Task: estimate the PBEsol result for GaAl$_5$P$_5$As [P3m1].
Answer: hole conductivity effective mass (directional harmonic mean) 0.364 m_e

Q: What does SevenNet-0 (machine-learned potential) give for CrAl$_5$ [P$\bar{6}$2m]?
A: The arithmetic mean of the Voigt and Reuss shear moduli is 27.78 GPa, the isotropic Young's modulus in the Voigt–Reuss–Hill (VRH) scheme is 75.58 GPa, the elastic constant C$_{11}$ is 137.2 GPa, the elastic constant C$_{12}$ is 74.95 GPa, the elastic constant C$_{13}$ is 70.09 GPa and the elastic constant C$_{33}$ is 113.0 GPa.